Simulation summary

Compound	System	Method	Remark	Cl projectile depth at deepest penetration (from the topmost host atom, positive downward) [angstrom]	Closest approach d_min of the incident particle to any Ru atom [angstrom]	Largest recoil energy imparted to any one ruthenium atom of the target [eV]
pristine Ru(0001)	one impact of a neutral 25 eV Cl atom, normal incidence, impact parameter 0.77 Å to a topmost Ru and 1.30 Å to a second Ru 2.0 Å below the top, T = 0 K	r²SCAN molecular dynamics	one trajectory, not a mean	-0.96	1.47	10.34